DFT results

crystal, case, method, ⁶⁹Ga quadrupole coupling constant [MHz], η_EFG, site spin magnetisation (Voronoi-cell integration) [electrons], s contribution to the site's PAW-sphere spin magnetisation [electrons], integrated p spin density inside the atomic PAW sphere [electrons], integrated d spin density inside the atomic PAW sphere [electrons]
wurtzite gallium nitride, "substitutional Nb on the Ga site (Nb(Ga)), charge +1, spin 1/2, about C1 symmetry, nucleus: Ga with 4 N at 1.94 to 1.97 Å, 3.29 Å from the atom with the most spin", HSE06, 8.89, 0.14, 0.011, 0.004, 0.006, 0.001